DFT results

When tantalum vanadium ruthenium boride (TaV3Ru2B4) (Amm2, orthorhombic) (ISPIN = 1) is calculated with r²SCAN, the V/N is 10.4 Å3/atom.